Relaxed structures from a DFT study of As on Al's site at the As core of the 90° Shockley partial in AlAs (F-43m)

They can include metastable forms and reference structures, such as a clean host or a free molecule. Learned potentials proposed many of the starting structures, and made any amorphous part.

The defect in the dipole's cell (Al287As289, charge +2), relaxed in r2SCAN:
576
Lattice="19.6482 -19.728 0.0167 22.0094 19.728 -0.0284 0 0 16.0645" pbc="T T T"
Al 22.734 -16.022 0.015
As 22.634 -13.562 0.007
As 10.992 -10.279 0.019
As 27.235 -6.99 0
Al 22.66 -6.165 -0.001
Al 29.546 -6.203 0.017
Al 8.622 -6.131 0.015
As 8.54 -3.664 0.016
As 29.62 -3.731 0.012
Al 3.826 -2.866 0.011
Al 25.108 -2.86 -0.005
Al 1.116 0.414 0.012
As 35.483 2.771 0.002
As 21.183 2.872 -0.008
Al 23.513 3.717 -0.005
Al 16.676 3.751 -0.005
As 16.74 6.19 0.004
As 23.629 6.174 -0.001
Al 19.046 6.996 -0.002
Al 25.958 6.996 0.008
Al 32.994 6.959 0.004
As 12.159 9.438 -0.01
As 19.068 9.445 0.005
As 26.001 9.458 0.001
Al 14.465 10.223 0.031
Al 21.37 10.28 -0.005
Al 28.326 10.286 0.015
As 21.333 12.737 -0.01
As 28.309 12.753 -0.006
Al 16.738 13.481 -0.007
Al 23.639 13.565 -0.013
As 23.529 16.024 -0.026
As 3.461 -0.418 0.078
Al 7.993 0.432 0.06
Al 30.56 3.724 0.144
As 30.63 6.18 0.057
As 14.444 12.664 0.08
Al 31.95 -3.028 0.188
Al 14.07 0.634 0.16
As 32.55 -0.62 0.781
Al 11.519 0.647 1.528
As 34.871 -0.602 1.736
As 12.257 -3.608 1.867
As 28.841 -0.469 1.936
Al 24.352 0.428 1.939
Al 39.317 0.42 1.943
As 10.96 2.984 1.935
As 16.982 -16.855 2.007
Al 19.294 -16.023 2.015
As 19.174 -13.565 2.013
As 26.066 -13.517 1.993
Al 14.48 -12.782 2.014
Al 21.484 -12.74 2.013
As 14.478 -10.297 2.01
As 21.453 -10.28 2.009
As 28.34 -10.259 1.997
Al 16.814 -9.466 2.013
Al 30.655 -9.504 2.007
Al 9.83 -9.417 2.033
Al 23.757 -9.448 2.01
As 30.65 -7.07 2.013
As 16.859 -6.992 2.015
As 23.792 -6.99 2.006
As 9.844 -6.922 2.021
Al 19.197 -6.174 2.01
Al 26.1 -6.18 2.005
Al 12.193 -6.099 1.954
As 5.048 -3.668 2.025
As 19.33 -3.708 2.012
As 26.202 -3.719 1.996
Al 35.182 -3.043 1.999
Al 14.683 -2.86 1.975
Al 21.67 -2.868 2.001
Al 28.509 -2.925 2.015
As 15.189 -0.43 2.042
As 22.003 -0.415 1.984
Al 17.507 0.419 2.001
As 4.234 2.87 2
As 17.749 2.87 2.002
As 24.672 2.877 1.996
Al 34.199 3.561 1.998
Al 20.064 3.706 2.002
Al 27.035 3.686 2.01
Al 6.485 3.767 1.97
Al 13.233 3.827 1.997
As 34.149 6.062 1.998
As 13.293 6.25 2.005
As 20.173 6.161 2.006
As 27.13 6.154 2.013
Al 8.706 7.033 1.958
Al 15.607 6.998 2.015
Al 22.485 7.001 2.007
As 15.618 9.436 2.034
As 22.524 9.46 2.006
As 29.508 9.462 2.029
Al 17.917 10.254 2.013
Al 24.841 10.292 2.008
As 17.88 12.703 2.014
As 24.82 12.756 1.999
Al 20.169 13.548 1.998
Al 27.139 13.594 2.004
As 20.056 16.005 1.982
Al 22.34 16.849 1.98
As 22.002 19.303 1.981
Al 32.939 -6.28 2.115
Al 7.369 -2.798 2.056
Al 4.666 0.428 2.055
As 31.746 2.778 2.134
Al 29.468 6.985 2.074
As 7.064 -0.343 2.18
As 32.9 -3.828 2.261
Al 31.075 0.398 2.49
As 11.817 -0.422 3.733
Al 11.184 -2.812 3.931
As 38.143 -0.428 3.917
Al 27.694 0.415 3.895
Al 35.772 0.418 3.887
As 20.451 -16.856 4.021
Al 22.748 -16.024 4.029
As 15.681 -13.575 4.019
As 22.632 -13.569 4.022
Al 18.007 -12.749 4.019
Al 24.925 -12.736 4.017
As 10.993 -10.29 4.032
As 17.983 -10.285 4.017
As 24.887 -10.286 4.015
Al 20.304 -9.462 4.017
Al 27.187 -9.484 4.009
Al 13.32 -9.426 4.012
As 20.347 -6.999 4.013
As 27.189 -7.046 4.014
As 13.344 -6.932 3.992
Al 29.504 -6.329 4.023
Al 22.663 -6.165 4.012
Al 15.701 -6.144 4.018
Al 8.687 -6.031 4.033
As 29.498 -3.91 4.008
As 36.296 -3.772 4.041
As 15.803 -3.667 4.022
As 22.79 -3.705 4.006
As 8.716 -3.509 4.037
Al 3.809 -2.871 4.023
Al 18.189 -2.871 4.015
Al 25.109 -2.879 4.003
As 3.483 -0.416 4.027
As 18.539 -0.42 4.047
As 25.391 -0.422 3.976
Al 1.145 0.42 3.994
Al 14.086 0.427 4.04
Al 20.897 0.42 4.014
As 28.202 2.839 4.031
As 14.326 2.883 3.973
As 21.19 2.871 4.009
As 35.451 2.856 4
As 7.559 3.015 4.004
Al 16.628 3.705 4.005
Al 23.524 3.711 4.006
Al 37.799 3.691 3.979
Al 9.838 3.824 3.975
As 16.722 6.155 4.019
As 23.64 6.173 4.011
As 9.854 6.257 3.961
Al 32.992 6.944 4.014
Al 12.151 7.042 4.007
Al 19.03 6.978 4.012
Al 25.97 7.003 4.017
As 19.06 9.43 4.016
As 12.151 9.472 4.015
As 26.022 9.474 4.013
Al 14.467 10.228 4.042
Al 21.362 10.272 4.012
Al 28.35 10.323 4.028
As 21.327 12.73 4.005
As 28.363 12.808 4.009
Al 16.734 13.502 4.026
Al 23.632 13.561 4.003
As 23.517 16.019 3.989
Al 18.897 16.846 3.98
Al 30.615 3.618 4.148
As 30.645 6.103 4.083
As 14.451 12.665 4.085
Al 31.708 -3.033 4.277
Al 8.045 0.621 4.28
As 31.186 -0.62 4.819
Al 10.369 0.645 5.379
As 28.87 -0.613 5.781
As 34.818 -0.481 5.92
Al 39.325 0.417 5.932
As 10.974 2.964 5.939
As 16.964 -16.858 6.019
Al 19.284 -16.03 6.027
As 19.169 -13.57 6.03
As 26.064 -13.516 6.04
Al 14.518 -12.736 6.029
Al 21.48 -12.747 6.03
As 14.496 -10.265 6.018
As 21.447 -10.287 6.027
As 28.34 -10.26 6.019
Al 16.83 -9.452 6.023
Al 23.751 -9.457 6.022
Al 30.649 -9.487 6.044
Al 9.831 -9.423 6.041
As 16.872 -6.985 6.015
As 23.779 -7.003 6.023
As 9.845 -6.927 6.037
Al 19.208 -6.17 6.02
Al 26.088 -6.209 6.024
Al 12.192 -6.096 6.019
As 26.163 -3.758 6.022
As 5.023 -3.699 6.023
As 19.343 -3.708 6.013
As 12.252 -3.6 6.019
Al 28.472 -3.034 6.007
Al 21.684 -2.869 6.017
Al 35.141 -2.944 6.032
Al 7.333 -2.823 6.031
As 22.018 -0.419 6.017
Al 24.348 0.439 6.004
As 4.225 2.875 6.029
As 17.732 2.864 6.016
As 24.668 2.886 6.018
Al 20.055 3.699 6.014
Al 27.024 3.704 6.017
Al 34.282 3.691 6.048
Al 6.485 3.768 6.036
Al 13.247 3.769 5.964
As 13.289 6.207 6
As 20.168 6.155 6.019
As 27.128 6.166 6.028
As 34.199 6.154 6.024
Al 8.709 7.028 5.984
Al 15.595 6.992 6.024
Al 22.482 6.993 6.017
As 15.611 9.435 6.048
As 22.521 9.451 6.017
As 29.51 9.458 6.036
Al 17.916 10.242 6.023
Al 24.838 10.279 6.018
As 17.887 12.689 6.021
As 24.81 12.741 6.009
Al 20.171 13.552 6.01
Al 27.127 13.572 6.011
As 20.056 16.013 5.991
Al 22.343 16.855 5.995
As 22.031 19.314 5.972
As 30.647 -7.051 6.053
Al 32.95 -6.286 6.112
Al 14.66 -2.84 6.053
As 6.806 -0.413 6.135
As 15.002 -0.382 6.146
Al 4.513 0.419 6.079
Al 17.394 0.421 6.056
Al 29.472 6.979 6.066
As 32.918 -3.847 6.205
As 31.944 2.833 6.174
Al 32.609 0.456 6.501
As 10.355 -0.394 7.697
Al 10.866 -2.82 7.945
Al 27.953 0.423 7.919
Al 35.979 0.387 7.887
Al 9.87 3.801 7.945
As 20.442 -16.856 8.038
Al 22.735 -16.021 8.046
As 15.684 -13.568 8.041
As 22.635 -13.56 8.04
Al 18.01 -12.743 8.041
Al 24.918 -12.693 8.034
As 17.982 -10.277 8.037
As 24.9 -10.245 8.032
Al 20.305 -9.456 8.036
Al 13.328 -9.449 8.031
Al 27.208 -9.443 8.026
As 13.371 -6.971 8.007
As 20.346 -6.991 8.033
As 27.236 -6.99 8.034
Al 15.72 -6.17 8.028
Al 22.666 -6.161 8.033
Al 8.623 -6.133 8.046
As 36.295 -3.801 8.015
As 8.54 -3.665 8.048
As 15.851 -3.705 8.022
As 22.8 -3.696 8.029
Al 3.828 -2.864 8.041
Al 18.214 -2.884 8.025
Al 25.126 -2.862 8.027
As 18.563 -0.436 8.016
As 25.56 -0.414 7.957
As 38.287 -0.439 7.968
Al 1.122 0.417 8.043
Al 20.888 0.423 8.007
As 35.478 2.822 8.038
As 7.634 2.891 8.018
As 21.184 2.873 8.022
As 28.238 2.863 8.006
As 14.351 3.031 8.015
Al 23.516 3.718 8.02
Al 37.807 3.696 8.016
Al 16.674 3.753 8.025
As 9.855 6.234 7.987
As 16.739 6.191 8.032
As 23.631 6.174 8.028
Al 12.158 7.008 8.011
Al 19.045 6.996 8.027
Al 25.961 6.993 8.033
Al 32.993 6.957 8.037
As 12.158 9.441 8.023
As 19.069 9.444 8.031
As 26.002 9.456 8.03
Al 21.37 10.28 8.024
Al 28.33 10.28 8.042
As 21.334 12.737 8.018
As 28.31 12.749 8.025
Al 16.735 13.483 8.024
Al 23.64 13.566 8.017
As 23.531 16.024 8.002
Al 18.902 16.825 8.004
As 10.992 -10.28 8.055
Al 29.545 -6.203 8.055
As 29.618 -3.735 8.053
As 3.465 -0.417 8.108
Al 7.992 0.432 8.091
Al 30.633 3.636 8.129
As 30.65 6.116 8.073
Al 14.462 10.232 8.061
As 14.438 12.677 8.108
Al 14.068 0.635 8.191
Al 31.936 -3.005 8.279
As 32.507 -0.601 8.801
Al 11.519 0.647 9.559
As 34.813 -0.619 9.789
As 12.256 -3.609 9.899
As 16.989 -16.855 10.04
Al 19.298 -16.021 10.049
As 19.177 -13.563 10.048
As 26.066 -13.517 10.025
Al 21.486 -12.738 10.047
As 14.479 -10.294 10.045
As 21.456 -10.278 10.042
As 28.34 -10.259 10.03
Al 16.816 -9.464 10.046
Al 30.654 -9.505 10.043
Al 23.76 -9.445 10.043
As 30.654 -7.071 10.049
As 16.86 -6.991 10.047
As 23.797 -6.987 10.04
Al 19.198 -6.173 10.041
Al 26.106 -6.176 10.04
Al 12.193 -6.1 9.987
As 19.331 -3.707 10.042
As 26.213 -3.713 10.038
Al 35.181 -3.051 10.047
Al 14.682 -2.86 10.007
Al 21.671 -2.867 10.03
As 28.88 -0.462 9.989
As 22.003 -0.414 10.008
Al 17.505 0.42 10.031
Al 24.352 0.431 9.956
Al 39.343 0.421 9.998
As 4.234 2.87 10.032
As 17.749 2.871 10.032
As 24.676 2.879 10.019
As 10.959 2.983 9.967
Al 20.063 3.707 10.031
Al 27.04 3.691 10.023
Al 6.485 3.768 10.002
Al 13.233 3.826 10.029
As 34.154 6.068 10.037
As 13.293 6.248 10.037
As 20.172 6.162 10.036
As 27.131 6.156 10.038
Al 8.706 7.033 9.991
Al 15.607 6.997 10.044
Al 22.484 7.002 10.036
As 22.524 9.461 10.035
Al 17.919 10.248 10.04
Al 24.841 10.292 10.036
As 17.885 12.694 10.036
As 24.82 12.755 10.028
Al 20.172 13.544 10.027
Al 27.139 13.593 10.033
As 20.065 15.999 10.007
Al 22.346 16.847 10.009
As 22.021 19.302 10.016
Al 14.484 -12.778 10.052
Al 9.83 -9.419 10.066
As 9.843 -6.923 10.054
As 5.048 -3.669 10.056
Al 28.523 -2.921 10.055
Al 7.369 -2.798 10.088
As 15.189 -0.43 10.073
Al 4.668 0.428 10.087
Al 34.221 3.571 10.064
Al 29.476 6.966 10.076
As 15.618 9.434 10.059
As 29.512 9.449 10.052
Al 32.947 -6.293 10.163
As 7.065 -0.343 10.211
As 31.765 2.812 10.201
As 32.911 -3.852 10.317
Al 31.115 0.452 10.527
As 11.817 -0.422 11.764
As 38.148 -0.443 11.939
Al 27.658 0.432 11.896
Al 24.927 -12.732 12.049
As 24.893 -10.28 12.048
Al 20.302 -9.465 12.049
Al 27.194 -9.474 12.042
Al 13.319 -9.428 12.046
As 20.344 -7.002 12.045
As 27.203 -7.031 12.049
As 13.343 -6.934 12.025
Al 22.66 -6.167 12.044
As 22.784 -3.706 12.038
Al 18.187 -2.871 12.045
Al 25.101 -2.878 12.033
Al 11.183 -2.812 11.963
As 25.367 -0.419 12
Al 35.742 0.316 12.008
Al 1.153 0.419 12.033
Al 20.896 0.421 12.04
As 35.473 2.789 12.03
As 14.326 2.882 12.005
As 21.189 2.872 12.037
As 7.558 3.014 12.037
Al 16.629 3.704 12.037
Al 23.522 3.712 12.031
Al 37.801 3.672 12.016
Al 9.837 3.821 12.008
As 16.722 6.155 12.049
As 23.639 6.174 12.04
As 9.853 6.254 11.994
Al 32.994 6.942 12.049
Al 12.15 7.037 12.04
Al 19.03 6.977 12.044
Al 25.968 7.006 12.043
As 19.06 9.428 12.046
As 12.153 9.466 12.048
As 26.02 9.476 12.042
Al 21.362 10.27 12.043
As 21.328 12.727 12.036
As 28.362 12.806 12.037
Al 23.633 13.559 12.034
As 23.518 16.016 12.021
Al 18.909 16.838 12.006
As 20.455 -16.857 12.055
Al 22.75 -16.023 12.062
As 15.676 -13.59 12.054
As 22.635 -13.567 12.055
Al 18.002 -12.755 12.054
As 10.992 -10.293 12.068
As 17.98 -10.29 12.05
Al 29.522 -6.312 12.058
Al 15.7 -6.145 12.05
Al 8.686 -6.031 12.065
As 29.538 -3.877 12.052
As 36.323 -3.806 12.058
As 15.801 -3.668 12.054
As 8.715 -3.508 12.069
Al 3.81 -2.873 12.055
As 3.49 -0.417 12.061
As 18.538 -0.42 12.076
Al 14.087 0.427 12.071
As 28.171 2.849 12.063
As 30.634 6.129 12.119
Al 14.472 10.21 12.075
Al 28.35 10.321 12.05
As 14.464 12.639 12.119
Al 16.745 13.482 12.054
Al 30.554 3.657 12.158
Al 8.044 0.619 12.313
Al 31.775 -3.054 12.369
As 31.163 -0.575 12.931
Al 10.369 0.643 13.411
As 28.758 -0.639 13.781
As 34.608 -0.555 13.914
As 14.487 -10.282 14.05
As 16.867 -6.992 14.047
As 19.336 -3.711 14.044
Al 28.448 -3.06 14.04
Al 21.675 -2.871 14.048
Al 35.216 -2.895 14.038
As 22.006 -0.42 14.046
Al 24.332 0.439 14.038
Al 39.319 0.397 13.96
As 17.733 2.864 14.049
As 24.654 2.887 14.049
As 10.974 2.963 13.971
Al 20.057 3.698 14.046
Al 13.247 3.766 13.997
As 13.29 6.204 14.033
Al 8.708 7.026 14.016
Al 22.483 6.992 14.049
As 24.809 12.74 14.042
Al 20.173 13.549 14.044
Al 27.127 13.57 14.042
As 20.06 16.007 14.024
Al 22.345 16.852 14.028
As 22.032 19.31 14.004
As 16.969 -16.873 14.052
Al 19.283 -16.036 14.06
As 19.167 -13.576 14.063
As 26.064 -13.517 14.073
Al 14.502 -12.759 14.061
Al 21.477 -12.75 14.063
As 21.444 -10.291 14.059
As 28.34 -10.262 14.051
Al 16.822 -9.462 14.055
Al 23.748 -9.461 14.054
Al 30.649 -9.492 14.075
Al 9.831 -9.419 14.073
As 30.651 -7.057 14.085
As 23.772 -7.008 14.054
As 9.845 -6.924 14.069
Al 32.96 -6.315 14.143
Al 19.203 -6.175 14.051
Al 26.08 -6.216 14.057
Al 12.192 -6.095 14.051
As 26.14 -3.767 14.055
As 5.022 -3.701 14.056
As 12.252 -3.599 14.051
Al 7.332 -2.823 14.064
Al 14.661 -2.84 14.085
Al 4.513 0.418 14.114
Al 17.397 0.421 14.088
As 4.225 2.874 14.063
Al 34.344 3.625 14.071
Al 27.001 3.718 14.056
Al 6.485 3.767 14.069
As 34.177 6.106 14.055
As 20.168 6.155 14.052
As 27.118 6.177 14.06
Al 15.598 6.986 14.058
Al 29.455 7.003 14.099
As 15.614 9.425 14.084
As 22.52 9.451 14.051
As 29.504 9.475 14.067
Al 17.918 10.236 14.057
Al 24.837 10.279 14.05
As 17.892 12.68 14.057
As 33.004 -3.887 14.246
As 6.806 -0.414 14.17
As 15.004 -0.382 14.177
As 31.897 2.972 14.239
As 31.334 0.714 15.031
As 10.356 -0.394 15.73
Al 35.9 0.318 15.763
Al 27.922 0.419 15.933
As 13.37 -6.972 16.039
As 36.305 -3.81 16.046
Al 10.867 -2.82 15.978
As 25.529 -0.413 15.994
As 38.248 -0.444 15.983
Al 20.889 0.422 16.044
As 28.203 2.871 16.04
As 14.351 3.03 16.048
Al 37.797 3.677 16.041
Al 9.87 3.8 15.977
As 9.855 6.232 16.018
Al 12.158 7.005 16.042
Al 18.903 16.828 16.034
As 20.441 -16.859 16.072
As 15.676 -13.584 16.07
Al 18.002 -12.75 16.071
Al 24.918 -12.694 16.066
As 17.977 -10.283 16.068
As 24.9 -10.246 16.064
Al 20.3 -9.461 16.067
Al 13.328 -9.45 16.062
Al 27.208 -9.443 16.058
As 20.341 -6.995 16.065
Al 15.72 -6.171 16.06
As 15.851 -3.706 16.054
As 22.788 -3.7 16.06
Al 18.213 -2.885 16.058
As 18.564 -0.437 16.051
As 7.634 2.89 16.051
